Calculated properties

C2N2Nb3Ta (Pmm2), -2.25% biaxial strain in the (100) plane by PBE+SOC (remark: doubtful: the k-mesh, or the interpolation on it, may be too coarse) → density of electronic states g(E) within roughly 0.2 eV on either side of the Fermi level 0.440 states/eV per atom
Mg2PdZn (P4/mmm) by revPBE → density of electronic states g(E) within roughly 0.2 eV on either side of the Fermi level 0.306 states/eV per atom, average vF 10.46 10⁵ m/s
CSi (P-6m2) by GGA-PBEsol → density of electronic states g(E) within roughly 0.2 eV on either side of the Fermi level 0.282 states/eV per atom, average vF 10.90 10⁵ m/s, structural energy difference relative to the Pmma form 788.6 meV atom⁻¹
In2Ga2Sb3As (Pmm2) by revPBE+D3(BJ) (remark: doubtful) → density of electronic states g(E) within roughly 0.2 eV on either side of the Fermi level 0.013 states/eV per atom
Ag6GaSb (Pmm2), -2.25% uniaxial strain along [100] by r²SCAN → density of electronic states g(E) within roughly 0.2 eV on either side of the Fermi level 0.279 states/eV per atom, E_strained − E_unstrained 2.139 meV atom⁻¹, uniaxial normal stress (compression negative) -1.563 GPa
ZrTa2 (I4/mmm) by GGA-PBE → density of electronic states g(E) within roughly 0.2 eV on either side of the Fermi level 1.287 states/eV per atom
K (Im-3m) by GGA-PBE → density of electronic states g(E) within roughly 0.2 eV on either side of the Fermi level 0.759 states/eV per atom, average vF 8.166 10⁵ m/s, intraband plasma frequency ωp (isotropic average) 4.168 eV, orientationally averaged ρλ figure of merit 22.35 10⁻¹⁶ Ω m² [lab value: plasma energy 3.84 eV (300 K, extrapolated from infrared, Drude fit from infrared)]
tau-AlMn (P4/mmm), on the lattice of MnGa by GGA-PBE → density of electronic states g(E) within roughly 0.2 eV on either side of the Fermi level 0.575 states/eV per atom, average vF 4.741 10⁵ m/s, spin polarisation in the vicinity of the Fermi level -36.88 %, maximum site-projected spin moment 2.447 Bohr magnetons [lab value: unstrained AlMn (τ, P4/mmm): ordered moment 1.94 μB (for Mn)]